crystal	symmetry	case	method	remark	result
LuTaN2	No. 194	-	AM05	-	density of states N(E) averaged over approximately E_F ± 0.4 eV 0.033 states/eV per atom
Ni4Si	No. 87	-	PBEsol+SOC	-	density of states N(E) averaged over approximately E_F ± 0.4 eV 1.147 states/eV per atom
Ba2AgIrS4	No. 38	superlattice with 2/2 periodicity	r²SCAN	-	density of states N(E) averaged over approximately E_F ± 0.4 eV 0.406 states/eV per atom
Zr6GeBi2	No. 174	-	r²SCAN	-	density of states N(E) averaged over approximately E_F ± 0.4 eV 0.636 states/eV per atom
ordered Ta0.5Nb0.5Al3	No. 123	superlattice with 1/1 periodicity	WC	-	density of states N(E) averaged over approximately E_F ± 0.4 eV 0.178 states/eV per atom
Ca4CdSn2	No. 166	-	r²SCAN	-	density of states N(E) averaged over approximately E_F ± 0.4 eV 0.220 states/eV per atom
FeCo4Pd3	No. 139	-	r²SCAN	-	density of states N(E) averaged over approximately E_F ± 0.4 eV 0.815 states/eV per atom; spin polarization ratio near the Fermi energy -67.98 %; maximum site-projected spin moment 3.044 Bohr magnetons
MoTeSeF	No. 10	superlattice with 1/1 periodicity	HSE	doubtful: the cells may differ in a second way, such as a distortion that only some of them made, so their differences needn't come from the stated change	density of states N(E) averaged over approximately E_F ± 0.4 eV 0.303 states/eV per atom
VCoSiGe	P21/m	2 + 2 superlattice	LDA	-	density of states N(E) averaged over approximately E_F ± 0.4 eV 0.809 states/eV per atom
ScTiCuAl3	P3m1	1 + 1 superlattice	HSE	-	density of states N(E) averaged over approximately E_F ± 0.4 eV 0.396 states/eV per atom
oP10-CrB4	-	-	LDA	-	density of states N(E) averaged over approximately E_F ± 0.4 eV 0.126 states/eV per atom
Mn2CoIrPt4	No. 123	superlattice with 2/2 periodicity	GGA-PBEsol	not the ground state	density of states N(E) averaged over approximately E_F ± 0.4 eV 1.063 states/eV per atom; spin polarization ratio near the Fermi energy 21.97 %; maximum site-projected spin moment 3.321 Bohr magnetons; orbital contribution to the magnetic moment of the most magnetic element 0.087 Bohr magnetons
Ba4GeP	P4/mmm	-	WC	-	density of states N(E) averaged over approximately E_F ± 0.4 eV 0.640 states/eV per atom
ordered MoAs0.5P0.5	No. 25	superlattice with 1/1 periodicity	HSE	-	density of states N(E) averaged over approximately E_F ± 0.4 eV 0.332 states/eV per atom
MgAgAs-type YbPdSb	-	-	optB88-vdW	-	density of states N(E) averaged over approximately E_F ± 0.4 eV 0.732 states/eV per atom
CuO	P42/mmc	-	HSE	-	density of states N(E) averaged over approximately E_F ± 0.4 eV 0.382 states/eV per atom
MoRuSi	No. 62	-	LDA	-	density of states N(E) averaged over approximately E_F ± 0.4 eV 0.844 states/eV per atom
Ni2Pd2GeSi	No. 99	superlattice with 1/1 periodicity	MS2	-	density of states N(E) averaged over approximately E_F ± 0.4 eV 0.447 states/eV per atom
Heusler TaNi2Al	-	-	PBEsol+SOC	-	density of states N(E) averaged over approximately E_F ± 0.4 eV 0.625 states/eV per atom
VRu3	Pm-3m	-	LDA	-	density of states N(E) averaged over approximately E_F ± 0.4 eV 1.151 states/eV per atom
LiYbAg2Sb2	P-3m1	-	GGA-PBEsol	doubtful: the average over energy may be far from the value at the Fermi level itself, and can even change the other way	density of states N(E) averaged over approximately E_F ± 0.4 eV 1.982 states/eV per atom
Au3GaTe4	No. 121	-	HSE	-	density of states N(E) averaged over approximately E_F ± 0.4 eV 0.440 states/eV per atom
MgCdTeSe	No. 123	superlattice with 3/3 periodicity	r²SCAN	-	density of states N(E) averaged over approximately E_F ± 0.4 eV 0.111 states/eV per atom
Y2SiGe	C2/m	2 + 2 superlattice	r²SCAN	-	density of states N(E) averaged over approximately E_F ± 0.4 eV 0.469 states/eV per atom